* GeTe₂ (germanium ditelluride) (space group I4̄2d), (110) slab, 6.2 Å film: DFT-LDA calculated bandgap 0.00 eV [measured: GeTe2 (phase not stated): optical gap 0.81 eV (film, annealed at 160 °C, partly crystallised, Tauc plot)]
* Ge₂PdZr₂ (space group P4/mbm), (100) slab, 13.2 Å film: r2SCAN+D3(BJ)-ATM calculated bandgap 0.00 eV
* HfS₃SeTa (space group Pm): hybrid DFT (HSE06) calculated bandgap 0.00 eV
* Hf₂ScZr₄ (space group R3̄m), (112̄0) slab, 6.4 Å film: DFT (r2SCAN) calculated bandgap 0.00 eV
* Cu4ZnAl (space group C2/m), (010) surface, 7.0 Å film: hybrid DFT (HSE06) calculated bandgap 0.00 eV
* Na₂O₃Ti (space group C2/c): PBEsol+U calculated bandgap 4.04 eV
* Cu2MoSe4 (space group P-42m): HSEsol calculated bandgap 1.33 eV
* BrHOZr (space group R3m): revTPSS calculated bandgap 3.57 eV
* Al₂AsInSb₂ (space group Imm2): SG4 calculated bandgap 0.70 eV
* ZrO2, (110) film, about 7 Å thick, with Hf for the outermost Zr: WC calculated bandgap 3.32 eV
* AtCaHO (space group C2/m), (010) slab, 6.2 Å film: DFT (r2SCAN) calculated bandgap 3.79 eV
* ordered PdIn₀.₅Al₀.₅, (110)-cut slab, about 9 Å thick, with Hf for the outermost Al: DFT (PBEsol) calculated bandgap 0.00 eV
* fluorite-type radium difluoride: r2SCAN+D3(BJ) calculated bandgap 6.64 eV
* As₂Li₃Y, (101̄0)-cut slab, about 11 Å thick (on the ordered crystal's own axes): HSEsol calculated bandgap 0.62 eV
* BaV2O6 (space group P21/c), (010) surface, 7.9 Å film: hybrid DFT (HSE06) calculated bandgap 3.99 eV
* GeNbTi (space group I4/mmm), (001) slab, 14.2 Å film: DFT (PBEsol) calculated bandgap 0.00 eV
* MgZrN2 (space group Pnma), (100) surface, 9.6 Å film: hybrid DFT (HSE06) calculated bandgap 2.79 eV
* Mo₂Nb₂Zr, (001)-cut slab, about 9 Å thick (on the ordered crystal's own axes), with W for the outermost Mo: hybrid DFT (HSE06) calculated bandgap 0.00 eV
* CaMgSb₂ (space group Pmmn): hybrid DFT (HSE06) (remark: doubtful: the gap is so narrow that the bands may be crossed or inverted) calculated bandgap 0.13 eV
* Ag₂F₆GaPd (space group P1̄): DFT (PBEsol) calculated bandgap 0.00 eV
* AlB2 (space group P6/mmm), (10-11) surface, 14.2 Å film: HISS calculated bandgap 0.00 eV
* La2Ni2Zn (space group Immm), (100) surface, 4.3 Å film: HSE12s+SOC calculated bandgap 0.00 eV
* CuHg2BS4 (space group I-4): DFT (r2SCAN) calculated bandgap 0.44 eV
* Al₂CoCu₂ (space group I4mm), (110) slab, 8.4 Å film: hybrid DFT (HSE06) calculated bandgap 0.00 eV